DFT results

| Formula | Symmetry | Functional | Result |
|---|---|---|---|
| tetragonal Cl4INb | I4, tetragonal | r2SCAN+rVV10 | mean atomic volume 32.0 A^3/atom |
| cubic SbZr | P2_13, cubic | r2SCAN+rVV10 | magnetic moment 0.00 μB per atom |